Formula	Symmetry	Method	Remark	Result
4H polytype of SiC containing 10^20.3 Al dopant atoms/cm³ after growth at 2100 °C with anion share 1	-	VASP (PBEsol with hybrid band edges)	in holes, at the solubility limit	log₁₀ of the upper limit on doping in cm⁻³ 17.86
AgLiF6	R-3	r²SCAN+rVV10	-	calculated density 4.17 g/cm^3; E_hull (compound itself excluded from the hull) -17 meV/atom; cohesion energy 2.74 eV/atom
Na2PbF6	P-31m	r²SCAN+rVV10	-	formation energy from the elements -2.60 eV/atom
epsilon-tricopper antimonide	-	DFT (r2SCAN)	-	magnetic moment per atom 0.00 μ_B/atom
CsAs4O6F	C2	HSE06+D3	-	cell volume per atom 19.9 Å^3/atom
Hf2Li	P-3m1	r²SCAN+rVV10	-	magnetic moment per atom 0.00 μ_B/atom
F on a fourfold site next to Ge and Sr in ZrO2 at a relative chemical potential Δμ(O) of −1.2 eV	-	VASP (HSE06 single points, Freysoldt)	Fermi level 2 eV below the conduction edge	formation energy 1.04 eV
elpasolite Rb2NaAlF6	Fm-3m	DFT (r2SCAN)	-	magnetic moment per atom 0.00 μ_B/atom
Cu2TmSi2(103)	I4/mmm	DFT (r2SCAN)	-	WF 4.30 eV
CsGaCl4	Pnma	DFT (r2SCAN)	-	calculated band-gap energy 5.26 eV
Ni3Y4Si4	P-6m2	DFT (r2SCAN)	-	calculated density 5.10 g/cm^3; E_hull (compound itself excluded from the hull) 188 meV/atom; cohesion energy 5.13 eV/atom; total DOS at the Fermi energy 0.34 per eV per atom
Th3Sn2	P4/mbm	DFT-PBE	-	cell volume per atom 30.6 Å^3/atom
TlTeF5	Pnma	DD-r²SCANH with spin-orbit coupling	-	E_g^dir − E_g (DD-r2SCANH) 0.33 eV
ScTiCu4	P4/nmm	DFT-PBE	-	formation energy from the elements -0.13 eV/atom
Sn2Ta6Cs3Sb8(0001)	R-3m	r²SCAN+rVV10	-	WF 1.41 eV
Rh3Ac2Li	R-3m	DFT (r2SCAN)	-	magnetic moment per atom 0.00 μ_B/atom